Simulation summary

## IrAl (Pm-3m), Sc substituting for Al at the (110) antiphase boundary, with a shift of 1/2[1-11], after sliding sideways from the ideal structure
PBEsol on r²SCAN geometries results
remark: not checked against measurements
segregation energy at the site closest to the fault plane (negative = bound): 0.117 eV

## dimerized Si(100) slab (2×1 reconstruction, one terminal H per dimer atom), band of the wag of CH2 bonded to C and N (mixed with the umbrella of CH3 bonded to C; 3 modes per cell) at the reacting site after the step Si-H* + Hf(NEtMe)4 → Si-Hf(NEtMe)3* + HNEtMe, 1.2 nm² cell
r²SCAN+rVV10 results
remark: the product may have lower forms
fraction of the band's vibrational character from the assigned motion: 62 %

## Ni2Si (Pnma), isolated 0.7 nm thick (001) slab, 12 atomic layers, both faces Ni-terminated and cut 0.64 Å above the next Si layer, 300 K, current along [010]
RPBE on rescaled r²SCAN geometries results
remark: not checked against measurements
ballistic electrical conductance per unit width with a rigid -0.2 eV shift of the Fermi level: 5.84 G₀/nm
ballistic electrical conductance per unit width with a rigid -0.1 eV shift of the Fermi level: 5.72 G₀/nm
ballistic electrical conductance per unit width with a rigid +0.1 eV shift of the Fermi level: 6.46 G₀/nm
ballistic electrical conductance per unit width with a rigid +0.2 eV shift of the Fermi level: 7.44 G₀/nm

## Ge–Ge scission by NH3 in aqueous media (germanium modeled as the Ge(GeH3)(OH)2–GeH3 cluster), 3 further explicit waters, etchant at 1 mol/L, direct path with no adduct
PBE0-D3(BJ)/SMD//B3LYP-D4 results
remark: this method missed its lab check
ΔG(separated reactants → reactant complex) at 25 °C: 14.9 kJ/mol
Gibbs free energy change from the isolated reactants to the first transition state, where the germanium–nitrogen bond forms and the germanium–germanium bond breaks, at 25 °C: 119.4 kJ/mol
ΔG(separated reactants → intermediate) at 25 °C, with the bond cleaved and a new substituent on the central atom: 112.6 kJ/mol
TS2 free energy referenced to the free reactants (H-transfer step, T = 25 °C): 122.7 kJ/mol
free energy of the product complex with respect to the isolated reactants at 25 °C: 37.5 kJ/mol